DFT results

Crystal & Space group & Functional & Average partial charge on palladium by Bader partitioning [e] & Average partial charge on bismuth by Bader partitioning [e] & Average partial charge on tellurium by Bader partitioning [e] \\
\hline
palladium bismuth telluride Pd8Bi2Te & C2/m, No. 12 & r2SCAN & -0.19 & 0.58 & 0.37 \\